DFT results

We ran r2SCAN+rVV10 on an atomically thin sheet of trigonal NiS4Ta2 (space group No. 164) (2 layers) (remark: doubtful) and found that its orbital magnetic moment of the most magnetic element is 0.056 μ_B.